Computed values

According to DFT (LDA), Ge4S2SeTe [Pm] (+2% biaxial strain in (001), no Poisson relaxation) has a total energy per atom referenced to zero strain of 5.337 meV/atom and an average in-plane stress (σxx + σyy)/2 (tensile > 0) of 2.110 GPa.